Simulation summary

crystal; symmetry; case; functional; remark; result
Sn3S4Se2; P-3m1, no. 164; -; DFT (PBEsol); -; hole effective mass mh* harmonically averaged over directions 0.690 m0
YPb2TaO6; Pmm2, no. 25; -; mBJ; doubtful; hole effective mass mh* harmonically averaged over directions 0.826 m0
TiSiO4; C2; -; RPBE; doubtful; hole effective mass mh* harmonically averaged over directions 1.722 m0
Al3PAs2; P3m1; +1.5% shear strain between [11-20] and [0001]; DFT (PBE); -; "hole effective mass mh* harmonically averaged over directions 0.270 m0; strain energy per atom 0.588 meV per atom; shear stress τ 0.558 GPa"